crystal  space group  theory  remark  result
InSn2I5  I4/mcm  r2SCAN  -  formation energy from the elements -0.51 eV/atom
SrRh4Zn6  P-6m2  PBEsol  -  formation energy from the elements -0.22 eV/atom
Li8SnO6 (octalithium stannate)  #148  DD-RSH-CAM with spin-orbit coupling  -  computed Eg^dir − Eg (DD-RSH-CAM) 0.01 eV
SnRh2Sc  #225  r2SCAN  -  V/N 16.4 Å^3/atom
Be2RuC6N6  #71  r2SCAN+rVV10  -  V/N 18.6 Å^3/atom
Pb2OF2  #115  r2SCAN, of the electrons alone, at long wavelengths  -  refractive index n 2.140; Δn 0.045
K2PbO2 (potassium plumbite)  #2  r2SCAN+rVV10  -  V/N 21.8 Å^3/atom
LuSF  #194  HSE06  -  computed smallest direct band-gap energy Eg,dir 4.55 eV
Mg8SiTe  P4mm  r2SCAN  -  V/N 22.4 Å^3/atom
Ag2HF3  P-1  r2SCAN  -  V/N 12.6 Å^3/atom
LaBiWO6  Pc  r2SCAN  -  formation energy from the elements -2.53 eV/atom
KCu2S4  P-4m2  r2SCAN  -  computed VBM–CBM gap 0.00 eV
Ag2BaSiS4  #121  r2SCAN  -  high-frequency dielectric constant ε∞ (r2SCAN) 5.75
rocksaline WMgN2  -  r2SCAN+rVV10, averaged at 300 K  -  direction-averaged hole mass 0.39 mₑ
half-Heusler PdMgSb  -  r2SCAN+rVV10  -  total magnetic moment per atom 0.00 μB/atom
NbCa3LiN4  #88  r2SCAN  -  V/N 16.6 Å^3/atom
monoclinic WCaSr2O6  -  r2SCAN  -  density 5.93 g/cm³; energy relative to competing phases -40 meV atom⁻¹; atomization energy per atom 6.13 eV/atom
LuS3  #63  r2SCAN+rVV10  -  formation energy from the elements -1.31 eV/atom
Li4ZnSeS2  I-4m2  r2SCAN  -  density 2.85 g/cm³; energy relative to competing phases 76 meV atom⁻¹; atomization energy per atom 3.30 eV/atom
Ni2La2I  #40  PBEsol  -  total magnetic moment per atom 0.00 μB/atom
rhombohedral aluminum carbide  -  time-dependent r2SCAN  -  energy loss at the strongest EEL peak by time-dependent density functional theory 19.6 eV
CdCaSrAs2  #36  HSE06  -  computed smallest direct band-gap energy Eg,dir 1.35 eV; density 4.81 g/cm³; energy relative to competing phases -26 meV atom⁻¹
Pb2ZrTiO6  R3  r2SCAN+rVV10  -  formation energy from the elements -2.67 eV/atom
MoNa3O4Cl  #129  r2SCAN  without LO-TO splitting  highest-frequency Γ mode without LO–TO splitting 913 1/cm